First-principles data

Ga5La3O12 [Ia-3d, no. 230] by r2SCAN meta-GGA → four-phonon contribution to the total scattering rate of heat-carrying phonons at room temperature (BTE, r2SCAN) 3.0 %
InSbTe3 [P2_1/m, no. 11], temperature: 300 by r2SCAN+rVV10 → four-phonon contribution to the total scattering rate of heat-carrying phonons at room temperature (BTE, r2SCAN) 6.5 %, MFP below which phonons contribute 50% of κ_lat at room temperature (r²SCAN, BTE) 30.7 nm
Zn3Mo [Pm-3m, no. 221], temperature: 300 by r2SCAN meta-GGA → four-phonon contribution to the total scattering rate of heat-carrying phonons at room temperature (BTE, r2SCAN) 11.0 %, MFP below which phonons contribute 50% of κ_lat at room temperature (r²SCAN, BTE) 19.7 nm
AgSbTe [Pnma, no. 62], temperature: 300 by r2SCAN meta-GGA → four-phonon contribution to the total scattering rate of heat-carrying phonons at room temperature (BTE, r2SCAN) 26.6 %, MFP below which phonons contribute 50% of κ_lat at room temperature (r²SCAN, BTE) 44.5 nm, lattice thermal conductivity enhancement on isotopic purification at room temperature (r2SCAN) 0.2 %
spinel Fe2ZnO4 [Fd-3m, no. 227], temperature: 300 by r2SCAN meta-GGA → four-phonon contribution to the total scattering rate of heat-carrying phonons at room temperature (BTE, r2SCAN) 8.0 %, MFP below which phonons contribute 50% of κ_lat at room temperature (r²SCAN, BTE) 142.1 nm
ScTe2 [P-3m1, no. 164], temperature: 300 by r2SCAN+rVV10 → four-phonon contribution to the total scattering rate of heat-carrying phonons at room temperature (BTE, r2SCAN) 7.8 %, MFP below which phonons contribute 50% of κ_lat at room temperature (r²SCAN, BTE) 36.9 nm
Al2CaO4 [P2_1/c, no. 14], temperature: 300 by r2SCAN meta-GGA → four-phonon contribution to the total scattering rate of heat-carrying phonons at room temperature (BTE, r2SCAN) 13.7 %, MFP below which phonons contribute 50% of κ_lat at room temperature (r²SCAN, BTE) 17.0 nm
CoZnGa2 [P42/mnm], temperature: 300 by r2SCAN meta-GGA → four-phonon contribution to the total scattering rate of heat-carrying phonons at room temperature (BTE, r2SCAN) 14.1 %, MFP below which phonons contribute 50% of κ_lat at room temperature (r²SCAN, BTE) 29.3 nm